* ZnSi3C2N2 (P-4m2), (001) surface: r2SCAN (remark: may be polar) surface energy γ 3.39 J/m2
* Pb₂CoTaO₆ (111) surface (Fm3̄m, cubic), no spin: r2SCAN surface energy γ 1.22 J/m2
* TiTaAuN (101̄1) surface (P6₃mc, hexagonal): r2SCAN surface energy γ 1.92 J/m2
* Zr₆Ni₇Sn₆ (010) surface (C222, orthorhombic): r2SCAN surface energy γ 1.86 J/m2
* Cu₄GeSiS₆ (110) surface (Pc, monoclinic): r2SCAN surface energy γ 0.42 J/m2
* Cs₂Cu₃Au₃S₄ (010) surface (Cm, monoclinic): r2SCAN+rVV10 surface energy γ 0.37 J/m2
* Sc₅Hg₄B₈ (0001) surface (P3̄m1, trigonal): r2SCAN surface energy γ 0.36 J/m2
* Y₃Sc₇O₁₄ (013) surface (Amm2, orthorhombic): r2SCAN surface energy γ 1.25 J/m2